Simulation summary

| Formula | Symmetry | System | Method | Remark | Result |
|---|---|---|---|---|---|
| ruthenium | No. 194 | substitutional-interstitial Mn-H pair (Mn on the Ru site), 4.48 Å pair in a 96-site cell, 1 host atom common to both first shells, H–Ru coordination number 6 | r2SCAN meta-GGA | - | shortest H-Ru distance 1.93 Å |
| interstitial Rh impurity in a-Si:H with hydrogen concentration of 10 at.% | - | ensemble mean over amorphous models, lowest-energy site in each | DD-PBE0 on r2SCAN geometries | not checked against measurements; a learned potential made the glass; a charge between them is left out, as it didn't stay on the guest | transition level above valence band (+1/-1) 0.71 eV |
| amorphous InGaZnO₄ cooled from the melt at 3 K/ps | - | O atom (bonded to 2 Ga and 1 Zn; 3.51 Å from the defect) at interstitial H (charge -1; as a hydroxyl; nearest metals Ga at 2.4 Å, Ga at 2.4 Å, Zn at 2.6 Å, Ga at 3.2 Å and Ga at 3.3 Å) | r2SCAN meta-GGA | not checked against measurements; a learned potential made the glass; it may ionize in a larger cell; metals trap two of the electrons, and in HSE06 such forms are almost never as stable as charge +1; without the cell's charged background, about 0.2 eV higher per unit of positive charge; with the core hole its sign may differ | initial-state O 1s binding-energy shift (relative to its element's mean in the defect-free film) 0.15 eV; initial-state O 1s binding-energy shift (relative to the same atom without the defect) 0.05 eV |
| V_O defect in amorphous In-Ge oxide, In/Ge = 5/1 | - | E_F = E_CBM, μ = ½E(O₂) | HSE06 (relaxed in HSE06) | a learned potential made the glass; not checked against measurements; some of its traps are shallow in r2SCAN, and may ionise in a larger cell; at some sites another trap is over 1 eV lower | standard deviation over sites of the formation energy (charge 0) 0.38 eV |
| slab model of the orthorhombic Pbcn HfO₂ (100) surface (free-standing, 6 cation layers) | - | hkl for a 4.9 × 5.7 × 5.2 Å cell, ε_biax = -3%, bare | r2SCAN+rVV10 | the same calculation in HSE06 missed its lab check; it may have no barrier to the lower form; only metastable; the k-mesh can miss a band edge | ionisation energy (from the bulk band edge, face with the higher vacuum level) 8.29 eV; ionisation energy (from the bulk band edge, face with the lower vacuum level) 8.06 eV |
| rhombohedral lanthanum aluminate | - | nitrogen-on-oxygen substitution, net spin moment: 1 μB for charge +4, 0 μB for charge +3 | HSE06 hybrid DFT | it has rearranged away from the named sites; from an extrapolated curve; such values missed their lab check | relaxation energy (charge +4, from the geometry of charge +3) 1.32 eV; Huang Rhys factor (charge +4, from the geometry of charge +3) 37 |
| pristine Si(100) in the p(2×2) buckled-dimer reconstruction after an uptake of 3.4 Br atoms nm⁻² | - | recoil ejection of Br from the surface, 1.18 nm² slab at 0 K, outermost Br with 1 bond to substrate Si, launched at 4.746 eV along the outward normal, single run | r2SCAN molecular dynamics | - | force pulling the Br back (at 16.28 fs) 2.30 eV/Å; force pulling the Br back (at 35.22 fs) 2.24 eV/Å; force pulling the Br back (at 58.12 fs) 1.87 eV/Å; force pulling the Br back (at 85.95 fs) 1.02 eV/Å; force pulling the Br back (at 121.72 fs) 0.48 eV/Å; force pulling the Br back (at 169.41 fs) 0.22 eV/Å |
| Ga(CH₃)I₂ + HI → GaI₃ + CH₄ (gas-phase protonolysis) | - | - | ωB97M-V//ωB97X-D3(BJ) | - | reaction enthalpy at 298 K -117.7 kJ/mol; Gibbs energy of reaction at 100 °C and 1 bar -106.2 kJ/mol; Gibbs energy of reaction at 200 °C and 1 bar -102.8 kJ/mol; Gibbs energy of reaction at 300 °C and 1 bar -99.3 kJ/mol; Gibbs energy of reaction at 400 °C and 1 bar -95.6 kJ/mol |
| reaction TaH2(NH3)Cp2* → TaH2Cp2* + NH3* on N-terminated ε-TaN(10-11) | - | - | r2SCAN+rVV10//rev-vdW-DF2 | this method puts whole depositions too far uphill; an adsorbate's ring lies on the surface, and has nearly left its metal | reaction energy (each species adsorbed separately) -1.56 eV |
| a 2-atom Fe cluster on bare GaAs(110) | - | - | r2SCAN+rVV10 | this method missed its lab check; reactions weren't searched for, so a lower one may exist | energy of a form that breaks surface bonds, relative to the lowest intact form -0.58 eV |
| gas-phase dissociation Pt(CO)2(PMe3)⁺ → Pt(CO)(PMe3)⁺ + CO | - | - | ωB97M-V//ωB97X-D3(BJ) | not checked against measurements; far from the other functionals | dissociation energy at 0 K 1.17 eV |
| aqueous conversion of [Cu(H2PO4)2(H2O)]⁻ (trigonal planar, singlet, ligand bound by 2 phosphoryl O, protonated at phosphoryl O ×4) to [Cu(H2PO4)2]⁻ (linear, singlet, ligand bound by 2 phosphoryl O, protonated at phosphoryl O ×4) | - | balanced by liquid water; ligand, in any protonation state: phosphate | PBE0-D3(BJ)/SMD//B3LYP-D4 with no outer waters | not checked against measurements | standard Gibbs energy change at 25 °C 5.2 kJ/mol |
| alpha-quartz silica | - | pair made of a zirconium-on-silicon substitution and interstitial potassium, charge +1, atom: Zr with 4 O at 1.93 to 1.96 Å, part of the defect | r2SCAN meta-GGA | - | Bader charge of Zr (ground state) 2.63 e |
| dissociation of adsorbed SiH₂Cl₂ into adsorbed SiHCl₂ and H on CO-precovered Co/Si-terminated CoSi(100) (3.4 CO/nm²) | - | supercell area of 1.17 nm² | RPBE//rev-vdW-DF2 | the clean surface's value is doubtful | energy of the transition state less that on the clean surface, both relative to the gas 0.03 eV |
| an adlayer of MeCp on Rh(100) | - | 1.82 nm² cell | optB88-vdW//rev-vdW-DF2 | not checked against measurements | mean formation energy per adsorbate (0.6 per nm², against CH4(g) and H2(g)) 3.64 eV; mean formation energy per adsorbate (1.1 per nm², against CH4(g) and H2(g)) 3.68 eV; mean formation energy per adsorbate (1.7 per nm², against CH4(g) and H2(g)) 3.71 eV; mean formation energy per adsorbate (2.2 per nm², against CH4(g) and H2(g)) 3.73 eV; mean formation energy per adsorbate (2.8 per nm², against CH4(g) and H2(g)) 3.84 eV |
| one helium atom introduced into the amorphous Ru₅₀Ta₅₀ structure | - | mean over cells, most stable site half filled in equilibrium with ideal He gas | r2SCAN meta-GGA | not checked against measurements; a site's energy may be too low, if the glass itself settled; a learned potential made the glass | log10 of the gas pressure in bar (25 °C) 52.3; log10 of the gas pressure in bar (100 °C) 43.0; log10 of the gas pressure in bar (400 °C) 26.6 |